Computed values

F7 In1 Li4 (space group P-1) | r2SCAN | bulk modulus: 30 GPa
Ba1 Bi1 F5 (space group P2_1/c) | r²SCAN+rVV10 | bulk modulus: 44 GPa
MgHgF4 (space group C2/c) | r²SCAN+rVV10 | bulk modulus: 83 GPa
Ge2 Nd1 Ni1 (space group Cmcm) | r2SCAN | bulk modulus: 106 GPa
Cr2 O6 Sr3 (space group I4/mmm) | r²SCAN+U | bulk modulus: 126 GPa
Ta2MnFe3 (space group P63/mmc) | r2SCAN | bulk modulus: 183 GPa
CoNi3Si4 (space group P21/m) | r2SCAN | bulk modulus: 190 GPa
Ag3 Si1 Sr1 (space group P4/nmm) | PBEsol | bulk modulus: 72 GPa